hcp copper (space group P6$_3$/mmc) (+0.8% biaxial strain parallel to (0001)) was studied in DFT (PBE), where its density of states within about 0.2 eV of the Fermi energy equals 0.336 states/eV per atom, its mean carrier speed at the Fermi energy equals 9.796 10⁵ m/s, its strain energy E$_s$ equals 1.212 meV/atom and its average in-plane stress (tensile positive) equals 2.121 GPa.
GeSn$_2$ (space group P$\bar{3}$m1) (3 GPa) was studied in DFT (PBEsol), where its density of states within about 0.2 eV of the Fermi energy equals 0.094 states/eV per atom.
Mg$_3$CuO$_4$ (space group Pm$\bar{3}$m) was studied in r2SCAN meta-GGA, where its density of states within about 0.2 eV of the Fermi energy equals 0.170 states/eV per atom.
CoGe$_3$Ni$_2$Si$_3$ (space group I$\bar{4}$m2) was studied in DFT (PBEsol), where its density of states within about 0.2 eV of the Fermi energy equals 0.236 states/eV per atom.